Calculated properties

- amorphous InGaZnO4 of low density (5.53 g/cm³), Ga atom (with a share of the trapped electrons; neighbours O at 1.86, 1.86 and 1.93 Å; nearest metal In at 2.65 Å; 1.8 Å from the defect) at an O vacancy (charge 0; the missing O was bonded to 2 In and 1 Ga; nearest metals Ga at 1.8 Å, In at 1.8 Å, In at 2.7 Å, Ga at 2.9 Å and Zn at 3.3 Å): LAK ΔSCF on r²SCAN geometries (remark: not checked against measurements; a learned potential made the glass) Ga 2p core-level binding energy shift relative to the Ga average in the defect-free film -0.72 eV